Calculated properties

Calculations on Al substituting for Y (Al_Y) in cubic O3Y2 (Ia-3) (charge -1, spin 1/2, on the Y site with 6 O at a mean 2.28 Å, about C1 symmetry, nucleus: Y with 6 O at 2.22 to 2.47 Å, with the most spin) with r2SCAN on HSE06 geometries (remark: hardly checked against measurements for such a metal; the orbital term is left out, and may be large; the isotropic part lacks core polarization) yield a ⁸⁹Y isotropic hyperfine coupling constant of -59.9 MHz and an Y-89 axial HFCC b (A∥ = a_iso + 2b) of -3.23 MHz.